DFT results

tetragonal ordered Mg0.5Zn0.5O in P4/mmm, +0.5% uniaxial strain along [110]
functional: SCAN+rVV10
ΔE vs. the undeformed cell: 0.164 meV atom⁻¹
axial stress under uniaxial loading (tensile positive): 1.133 GPa

tetragonal Zr4FeCo in I422
functional: HISS+SOC
mean atomic volume: 18.5 Å³ per atom

cubic Sr2HfAlO6 in Fm-3m
functional: TM
near-Fermi-level density of states (DOS, window half-width ≈ 0.2 eV): 0.457 states/eV per atom

hexagonal HfTiCN in P-6m2
functional: mBEEF
remark: doubtful: it includes the strain energy of another functional's geometry
formation energy: -1.21 eV/atom

trigonal Rh3PdGa2 in P-3m1
functional: r2SCAN
mass density: 11.03 g cm⁻³
average distance from each atom to its closest neighbor: 2.557 Å
lattice constant a: 4.277 Å
c-axis lattice parameter: 5.269 Å
⟨d⟩ from the Pd site to its 14 NNs: 2.788 Å

MgZnSeTe in Cc
functional: HSE06
calculated energy gap: 2.69 eV

Li2NbBiO6 in R-3
functional: PBEsol
hole eff. mass (directional harmonic avg.): 1.974 m_0
G_Hill: 77.54 GPa
isotropic Young's modulus in the Voigt–Reuss–Hill (VRH) scheme: 193.4 GPa
elastic stiffness c11: 228.1 GPa
elastic stiffness c12: 56.06 GPa

cubic IrRhZnSi in F-43m
functional: r2SCAN
mass density: 12.46 g cm⁻³
average distance from each atom to its closest neighbor: 2.562 Å
lattice constant a: 5.917 Å
⟨d⟩ from the Si site to its 8 NNs: 2.562 Å